Q: What does DFT (r2SCAN) give for Mn on Ga's site at the Ga core of the Frank partial of vacancy type in GaAs in F-43m (Burgers vector 1/3⟨111⟩, line along ⟨110⟩, fault plane (111), lowest core structure found, one defect per 16.0 Å of line) (remark: not checked against measurements)?
A: The transition level above the bulk valence band (0/-1, in the bulk) is 0.11 eV.